Q: What does OFR2 give for a neutral magnesium vacancy defect (Vac<sub>Mg</sub>) (site 2 of 4) in tetragonal Mg-In-Sn compound Mg<sub>9</sub>In<sub>2</sub>Sn (space group P4/mmm, No. 123) (supercell size: 24 atoms)?
A: The electronic density of states near the Fermi level (within about 0.4 eV) is 0.420 states/eV per atom.

Task: estimate the r²SCAN result for neutral silver on the germanium site (Ag<sub>Ge</sub>) in orthorhombic Ag<sub>2</sub>SnGeTe<sub>4</sub> (space group Fmm2, No. 42) (supercell size: 32 atoms).
Answer: electronic density of states near the Fermi level (within about 0.4 eV) 0.299 states/eV per atom